GGA-PBEsol run on (101) surface of α-cristobalite SiO₂ with 4.9 Q³ silanols/nm², band of the bend of OH bonded to Si (mixed with the motion of the slab's own bonds; Si-O stretch of OH bonded to Si; 2 modes per cell) at the reacting site before the step O-H* + InMe3 → O-InMe2* + CH4, 1.6 nm² cell (remark: not checked against measurements; rough, from few k-points) finished: IR intensity per cell summed over both in-plane directions = 110 km/mol
r²SCAN+rVV10 run on otherwise bare Si(001)-2×1, band of the bend of GeH bonded to three Si (2 modes per cell) at the reacting site before the step Cl* + H* → HCl(g) (at the two atoms of one dimer (Si-Cl and Ge-H)), 2.4 nm² cell (remark: not checked against measurements; this method's intensities are noisy on Si and Ge, and weak ones by twofold or more) finished: infrared intensity I⊥ (per cell, field perpendicular to the surface plane) = 4.2 km/mol
rev-vdW-DF2 run on β-Si₃N₄(0001) with surface densities of 6.0 nm⁻² for NH₂ and 6.0 nm⁻² for NH, band of the antisymmetric C-H stretch of CH3 bonded to C (2 modes per cell) at the reacting site after the step N-H* + Si(nPr)Cl3 → N-Si(nPr)Cl2* + HCl, 1.5 nm² cell (remark: not checked against measurements; the product may have lower forms) finished: infrared intensity I⊥ (per cell, field perpendicular to the surface plane) = 25 km/mol